First-principles data

When wolframite-type magnesium tungstate is calculated with r²SCAN+U, the net magnetization is 0.00 μB/atom.
We ran r²SCAN on hexagonal YGaO3 in P63cm and found that its net magnetization is 0.00 μB/atom.
We ran GGA-PBEsol on LiCu3S in P4/nmm and found that its net magnetization is 0.00 μB/atom.
When W2O3N2 in Pmmn is calculated with r²SCAN, the net magnetization is 0.00 μB/atom.
When vacancy-ordered double perovskite cesium hexabromostannate is calculated with r²SCAN, the net magnetization is 0.00 μB/atom.
We ran r²SCAN on BBO (BaB2O4) in Aea2 and found that its net magnetization is 0.00 μB/atom.
We ran r²SCAN on RbK2(TeO3)F in Cm and found that its net magnetization is 0.00 μB/atom.
When AlSb2S4Cl in C2/m is calculated with r²SCAN+rVV10, the net magnetization is 0.00 μB/atom.
We ran HSE06 on dolomite-type barium titanium borate and found that its net magnetization is 0.00 μB/atom.
When LiWN2H3 in P-6m2 is calculated with vdW-DF3-opt2, the net magnetization is 0.00 μB/atom.
When CaSnS2 in I41/amd is calculated with vdW-DF3-opt2, the net magnetization is 0.00 μB/atom.
When LuZn4 in I4/mmm is calculated with r²SCAN, the net magnetization is 0.00 μB/atom.
We ran r²SCAN on Pr4Sc5Rh7O24 in P-1 (remark: 4f moments left out) and found that its net magnetization is 0.00 μB/atom.
When LuCuSe2 in P3m1 is calculated with r²SCAN+rVV10, the net magnetization is 0.00 μB/atom.
When CsPbIBr2 in Imma is calculated with HSE06+D3, the net magnetization is 0.00 μB/atom.
We ran r²SCAN on CaCu5 in P6/mmm and found that its net magnetization is 0.00 μB/atom.
We ran B3LYP on Cs2AlH5 in P4/mmm and found that its net magnetization is 0.00 μB/atom.
We ran r²SCAN on Zn4Sb2O9 in P-3c1 and found that its net magnetization is 0.00 μB/atom.
We ran r²SCAN on Sc2NF in R-3m and found that its net magnetization is 0.00 μB/atom.
We ran r²SCAN on Na2Ag in I4/mcm and found that its net magnetization is 0.00 μB/atom.
When Hg2AsBr in Pmma is calculated with r²SCAN+rVV10, the net magnetization is 0.00 μB/atom.
We ran r²SCAN+rVV10 on BaAgCuTe2 in P21/c and found that its net magnetization is 0.00 μB/atom.
We ran HSE06 on CsBrF2 in P4/mmm and found that its net magnetization is 0.00 μB/atom.
We ran r²SCAN on TlScO2 in R-3m and found that its net magnetization is 0.00 μB/atom.